DFT results

Calculations on HgBeZnTe3 (P3m1) with GGA-PBEsol (remark: doubtful) yield a mean electronic relative permittivity of 10.46, a mean lattice thermal conductivity at 300 K of 2.588 W/(m K), a lattice thermal conductivity across the c axis at 300 K of 3.105 W/(m K), a lattice thermal conductivity along the c axis at 300 K of 1.555 W/(m K), a mean lattice thermal conductivity at 300 K with a single isotope of each element of 2.673 W/(m K) and a long-wavelength refractive index (mean over directions) of 3.234.
Calculations on Ba2RuTlO6 (Fm-3m) with WC (remark: not the ground state) yield a largest spin moment on one atom of 1.700 μB.
With SevenNet-0+D3(BJ) (machine-learned potential), we obtain for Be2Sn2P3As (C2) a lowest optical phonon at the zone centre (negative if imaginary) of 85.80 cm⁻¹.
With GGA-PBEsol, we obtain for HgZn3S2Se2 (Amm2) a transverse speed of sound in a polycrystal of 2.089 km/s and an elastic Debye temperature of 248.2 K.
Calculations on LaCoZnGa2 (I-4m2, No. 119) with HSE yield an energy of formation of -0.6 eV per atom.
Calculations on CsCl3 (R-3m) with GGA-PBEsol yield an energy of formation of -1.1 eV per atom.
Calculations on Li2PbGeS4 (I-42m, No. 121) (uniaxial strain ε = -2.4% along [001]) with HLE16 yield a mean electronic relative permittivity of 5.616, a long-wavelength refractive index (mean over directions) of 2.370 and a birefringence (extraordinary less ordinary index) of 0.046.
With r2SCAN+SOC, we obtain for MoAl2Cu (Pmmm) a density of states within about 0.2 eV of the Fermi level of 0.503 states/eV per atom and a mean Fermi velocity of 5.385 10⁵ m/s.
Calculations on La3Zn2Ga (P4/mmm, No. 123) with GGA-PBEsol yield an elastic constant C33 of 74.55 GPa, an elastic constant C44 of 35.97 GPa, a Poisson's ratio (Hill average) of 0.291, a longitudinal speed of sound in a polycrystal of 3.607 km/s, a transverse speed of sound in a polycrystal of 1.959 km/s and an elastic Debye temperature of 221.9 K.
Calculations on YInAl2N4 (I-4, No. 82) (biaxially strained by +1.5% in the (001) plane) with GGA-PBEsol (remark: without LO-TO splitting) yield a top optical phonon of 668 cm⁻¹.
Calculations on SrPdRhGe2 (I-4m2, No. 119) (lattice fixed to that of CaPdRhGe2) with r²SCAN yield a resistivity at 300 K of 27 μΩ cm.
With SCAN+rVV10, we obtain for Nb2VAl3 (C2/m, No. 12) a density of states within about 0.4 eV of the Fermi level of 0.543 states/eV per atom.
With SevenNet-0 (machine-learned potential), we obtain for NiAu2Zn3 (P4/mmm, No. 123) a bulk modulus of 121 GPa.
Calculations on Ga2AlPSb2 (Imm2, No. 44) with GGA-PBEsol yield a bulk modulus of 61 GPa.
With GGA-PBEsol, we obtain for Mg3MoO6 (R3, No. 146) an energy of formation of -2.5 eV per atom.
With r²SCAN, we obtain for Au3Zn2 (I4/mmm, No. 139) an energy of formation of -0.2 eV per atom.
With PBEsol+SOC, we obtain for OsPdBi (F-43m, No. 216) a volume of 20 Å³ per atom.
Calculations on wurtzite Si0.5Ge0.5 (biaxially strained by -1.2% in the (0001) plane) with Tersoff (force field) yield a volume of 21 Å³ per atom.
With v2-sregTM, we obtain for TlInCl3 (R3) (-0.75% biaxial strain in the (0001) plane) a theoretical smallest direct gap of 2.331 eV.
Calculations on SrAu2P (I-4m2, No. 119) with optB88-vdW yield a theoretical band gap of 0.0 eV.
Calculations on SnPbSi (P3m1, No. 156) with MS2 yield a theoretical band gap of 0.0 eV.
With HSE, we obtain for TaVN2 (P321) a volume of 10 Å³ per atom.
Calculations on NaLi2Tl2Br5 (Cm, No. 8) with GGA-PBEsol yield a mean electronic relative permittivity of 4.077 and a long-wavelength refractive index (mean over directions) of 2.019.
With r2SCAN+D3(BJ), we obtain for Ti2Zn (P6_3/mmc, No. 194) (remark: doubtful: a missing or small moment may come from starting with too little spin, or none) a density of states within about 0.2 eV of the Fermi level of 1.514 states/eV per atom.
With HSE, we obtain for Sr2Mn2OTe2F2 (I4/mmm) (-1% uniaxial strain along [110]) a theoretical smallest direct gap of 2.727 eV, a largest spin moment on one atom of 4.255 μB, an energy relative to the unstrained cell of 0.624 meV/atom and a uniaxial stress, positive in tension of -0.988 GPa.
Calculations on ordered Sn0.5Ge0.5S2 (I-4, No. 82) (biaxially strained by +4.5% in the (100) plane) with HSE yield a theoretical smallest direct gap of 3.256 eV.
Calculations on In2B3As4Sb (Cm, No. 8) with MACE-MPA-0 (machine-learned potential) yield a bulk modulus of 66 GPa.
With HSE, we obtain for W4VC5 (P-6m2, No. 187) a theoretical band gap of 0.0 eV.
With r²SCAN, we obtain for NaBaAgHfSe4 (I-4, No. 82) a hole mass (harmonic mean over directions) of 0.707 m_e.
Calculations on beta-erbium dihydride (biaxially strained by +2% in the (110) plane) with PBEsol+SOC yield a net moment of 0.8 μB per atom.
With mBEEF, we obtain for PdSnF6 (R-3, No. 148) (biaxially strained by -0.75% in the (0001) plane) a volume of 15 Å³ per atom.
Calculations on RhPdCuAl (F-43m, No. 216) (biaxially strained by +2% in the (111) plane) with PET-OMAD-S (machine-learned potential) yield a lowest optical phonon at the zone centre (negative if imaginary) of 155.4 cm⁻¹.